Calculated properties

Formula & System & Functional & Remark & Result \\
\hline
the reaction CNH* → CN* + H* on Mo/Si-terminated tetragonal MoSi2(110) & - & RPBE//rev-vdW-DF2 & not checked against measurements & reaction energy at infinite separation of the adsorbed species 0.44 eV \\
HfCl4 adsorbed on AlN(0001), with NH2 on three in four of the top Al atoms and NH3 on the rest & coverage 1.00 per nm², intact & r2SCAN+rVV10 & the slab has an unscreened polarization field & shortest Hf_ads–N_surf bond distance 2.29 angstrom; shortest N-H···Cl hydrogen bond length, from surface H to acceptor Cl 2.18 angstrom; largest-magnitude change in Hf-Cl bond length on adsorption (signed) 0.208 angstrom \\